Simulation summary

r²SCAN+D3(BJ)-ATM gives C6Br6 [#14] a m_h* (harmonic average over directions) of 1.373 m_e.

r2SCAN predicts that scandium gallium aluminum oxide (ScGaAl2O6) [#164] has a m_h* (harmonic average over directions) of 0.914 m_e.

revTPSS gives TiSiO4 [#88] ([110] axis strained by +4.5%, remaining dimensions unchanged) (remark: doubtful) a m_h* (harmonic average over directions) of 1.375 m_e.

PBEsol gives Pb2Cs2STe2 [#12] a m_h* (harmonic average over directions) of 1.109 m_e.

PBEsol predicts that Ag3PS4 [#31] (-2.4% axial strain in the [010] direction) (remark: doubtful) has a m_h* (harmonic average over directions) of 0.750 m_e.

r2SCAN predicts that sodium fluoride (NaF5) [#141] (remark: doubtful) has a m_h* (harmonic average over directions) of 0.589 m_e.

TM gives magnesium niobium selenide (Mg4Nb2Se9) [#176] a m_h* (harmonic average over directions) of 0.419 m_e.

r²SCAN+SOC gives LiSbO3 [R-3c] a m_h* (harmonic average over directions) of 2.318 m_e.

TASK predicts that Ba3SSe2 [Immm] (+3% shear strain between [001] and [100]) has a m_h* (harmonic average over directions) of 0.625 m_e.

LDA predicts that ScZn3AlO6 [R3m] (at 3 GPa) has a m_h* (harmonic average over directions) of 1.115 m_e.

r²SCAN+rVV10 predicts that C6Al2Cl10N2S4 [#2] (at 6 gigapascals) (remark: doubtful) has a m_h* (harmonic average over directions) of 3.493 m_e.

PBEsol gives barium hafnium oxide (Ba5Hf4O13) [#139] (-1% axial strain in the [001] direction) (remark: doubtful) a m_h* (harmonic average over directions) of 1.403 m_e.

r2SCAN predicts that lithium scandium indium telluride (Li4Sc3InTe8) [#12] (remark: doubtful: the gap is so narrow that the bands may be inverted) has a m_h* (harmonic average over directions) of 0.332 m_e.

PBEsol gives Sb2SeO6 [Ccce] (remark: doubtful) a m_h* (harmonic average over directions) of 1.480 m_e.

GFN1-xTB (tight binding) gives Si2CN4 [Aea2] (+1% uniaxial strain along [010]) (remark: doubtful) a m_h* (harmonic average over directions) of 2.699 m_e.

HLE16 predicts that Ca3AsClBr2 [#123] has a m_h* (harmonic average over directions) of 0.567 m_e.